Zn₂AuGaTe₄ in I4̄2m, temperature: 600, bands: hse06, carriers: holes, doping: 19 by AMSET without the carriers' screening of phonons (r²SCAN's bands fitted to HSE06's, with spin-orbit coupling) -> Seebeck coefficient with 10¹⁹ holes per cm³ at 600 K by AMSET 354 μV/K, peak power factor with holes at 600 K by AMSET 19.1 μW/(cm K²), peak power factor with holes at 600 K by AMSET along the best axis 19.7 μW/(cm K²), ratio of the best axis's peak power factor with holes at 600 K by AMSET to the worst axis's at that doping 1.1, peak figure of merit with holes at 600 K for an assumed lattice 0.72